Computed values

Formula, Symmetry, Functional, Remark, Energy of mixing from Ba3Zn2Ge2 and Ba3In2Ge2 in the Immm structure [meV/atom]
Ba6Zn3InGe4, C2, LDA, doubtful: it includes the strain energy of another functional's geometry, 5.107